According to GGA-PBEsol, Zn2Ca2PbSrS6 (Amm2) (remark: doubtful: the cell and its end members may not have kept one structure) has a mixing energy relative to PbCaZnS3 and SrCaZnS3 in the Cmcm structure of 0.245 meV/atom.